According to RPBE//rev-vdW-DF2, the reaction BH3* → BH2* + H* on Mo(110) precovered with 2.9 (CH3)3CN per nm² (1.75 nm² cell) (remark: the barrier may be too high, as the path starts above the reactants' lowest state; any barrier to entering the layer is left out) has a saddle-point energy with respect to the gaseous reactant of -1.75 eV.

According to RPBE//rev-vdW-DF2, the reaction Hacac* → acac* + H* on Ru(0001) (Hacac: acetylacetone (enol), acac: acetylacetonate) has a saddle-point energy with respect to the gaseous reactant of 0.82 eV.